Computed values

With PBEsol, we obtain for tetragonal La2Cd2PSbO2 in P4mm a computed width of the largest electronic gap close to EF of 0.786 eV and a computed HOMO-LUMO gap of 0.786 eV.